Simulation summary

## Hf0.5Zr0.5O2 in the monoclinic P21/c phase, Y substituting on 6.25% of cation sites and Cl on 3.12% of anion sites, zero pressure, one Hf15Zr15Y2O62Cl2 SQS
r2SCAN+rVV10 results
mean net Bader charge of Y: 2.24 e
mean net Bader charge of Hf: 2.72 e
mean net Bader charge of Zr: 2.67 e
mean net Bader charge of O: -1.35 e
mean net Bader charge of Cl: -0.71 e

## (Y, H)-codoped Pbcn HfO2 with 6.25% of the cations replaced by Y and 3.12% of the anions by H, zero pressure, one Hf30Y2O62H2 SQS
r2SCAN+rVV10 results
mean net Bader charge of Y: 2.24 e
mean net Bader charge of Hf: 2.73 e
mean net Bader charge of O: -1.37 e
mean net Bader charge of H: -0.67 e